crystal, space group, case, method, remark, result
nonpolar orthorhombic Pbcn polymorph of Hf0.5Zr0.5O2 at an Ti cation fraction of 6.25%, -, "in-plane lattice fixed to the polar phase's (111) plane at +3% biaxial strain, most stable orientation of this phase, one Hf15Zr15Ti2O64 special quasirandom structure", r²SCAN+rVV10, -, volume per cation site 36.08 Å³; mean in-plane stress (positive if tensile) 3.6 GPa
diamond cubic Si, Fd-3m, "C on Si's site, neutral, 1e20 defects/cm³", HSE06 (partly with r²SCAN force constants) + T-matrix and Boltzmann transport, the same calculation in r2SCAN missed its lab check, lattice thermal conductivity at 200 K 211 W/(m K); lattice thermal conductivity at 400 K 92.6 W/(m K); lattice thermal conductivity at 600 K 60.5 W/(m K)